We ran HSE06 hybrid DFT on hafnium-site sodium (Na(Hf)) in monoclinic HfO2 (charge -2, spin 1/2, about C1 symmetry, nucleus: Na with 7 O at 2.20 to 2.45 Å, part of the defect, 2.36 Å from the atom with the most spin) (remark: this charge is never the stable one) and found that its quadrupole coupling eQVzz/h of ²³Na is 3.72 MHz, its field-gradient asymmetry η is 0.60, its net spin on the atom (in its Voronoi cell) is 0.010 electrons, its net s spin on the atom (in its PAW sphere) is 0.001 electrons and its net p spin on the atom (in its PAW sphere) is 0.002 electrons.